First-principles data

Q: What does PBE0 give for BiSc2AlN4 [No. 47]?
A: The volume is 12.0 A^3/atom.

Task: estimate the BEEF-vdW result for TiRh2 [No. 65] (+0.5% biaxial strain in the (001) plane).
Answer: volume 14.7 A^3/atom